First-principles data

Pb2SSe (Fd-3m) by GGA-PBE (remark: doubtful: it includes the strain energy of another functional's geometry) -> E_f -0.5 eV per atom
W2CaSrS6 (No. 123) by LDA (remark: doubtful: it includes the strain energy of another functional's geometry) -> E_f -1.0 eV per atom
CoCdSe2 (No. 160) by GGA-PBEsol -> E_f -0.2 eV per atom
Zr3HfSe8 (No. 38) by GGA-PBEsol (remark: doubtful: it includes the strain energy of another functional's geometry) -> E_f -1.0 eV per atom
RuCoSi4 (R-3m) by LDA (remark: doubtful: it includes the strain energy of another functional's geometry) -> E_f -0.4 eV per atom
SnTiO4 (No. 51) by GGA-PBE -> E_f -2.1 eV per atom
Au2Cu2In (P3m1) by PET-OMat-S (machine-learned potential) -> E_f 0.1 eV per atom
Ti3AlC2 (P63/mmc) by GGA-PBE -> E_f -0.8 eV per atom
Ti3SrBa2O9 (No. 65) by AM05 (remark: doubtful: it includes the strain energy of another functional's geometry) -> E_f -3.4 eV per atom
SnTiPb2O6 (No. 123) by GGA-PBE (remark: doubtful: it includes the strain energy of another functional's geometry) -> E_f -1.8 eV per atom
PbTiSr2O6 (No. 225) by LAK -> E_f -2.7 eV per atom
Zn2CdMg3Te6 (No. 156) by GGA-PBE -> E_f -0.7 eV per atom